Computed values

crystal, space group, theory, static dielectric constant
MgVO3, "P-1, no. 2", "r²SCAN+U, with HSE06's ε∞", 16.7
α-Na2UO4, -, r²SCAN, 10.3
scheelite-type ScVO4, "I4_1/a, no. 88", r²SCAN, 21.8
Y2ScN3, "P-3m1, no. 164", B3LYP, 69.8
Cd2Ta2O7, Fd-3m, r²SCAN, 118.7
La2Si3O9, "P6_3/m, no. 176", r²SCAN0, 8.5
Sr2P6O17, P21, r²SCAN, 6.3
BaSnO2, "P2_1/c, no. 14", HSE06, 17.6